Calculated properties

| Crystal | Space group | Case | Method | Volume [Å^3/atom] |
|---|---|---|---|---|
| rhombohedral Sr2PtAl | R3m | under uniaxial strain of +2% in the [11-20] direction | DFT-HSE06 | 34.5 |
| trigonal RaBi2O6 | P-31m | - | PET-MAD-S 1.6 (machine-learned potential) | 17.8 |